DFT results

1. tetragonal Al2 Ca1 Te4 (P4/nbm), (100) surface plane, 12.0-Å-thick slab: GAM VBM depth below vacuum 5.50 eV